Calculated properties

3C-SiC (F-43m), Ge on C's site, neutral, 1e20 defects/cm³ | r²SCAN + T-matrix and Boltzmann transport (remark: this method missed its lab check) | average inverse relaxation time for phonon-defect scattering at 2 THz (force-constant change ΔK only): 0.057 ns⁻¹ | average inverse relaxation time for phonon-defect scattering at 3 THz (force-constant change ΔK only): 0.32 ns⁻¹ | average inverse relaxation time for phonon-defect scattering at 4 THz (force-constant change ΔK only): 1.2 ns⁻¹ | average inverse relaxation time for phonon-defect scattering at 6 THz (force-constant change ΔK only): 11 ns⁻¹ | average inverse relaxation time for phonon-defect scattering at 8 THz (force-constant change ΔK only): 100 ns⁻¹ | average inverse relaxation time for phonon-defect scattering at 12 THz (force-constant change ΔK only): 74 ns⁻¹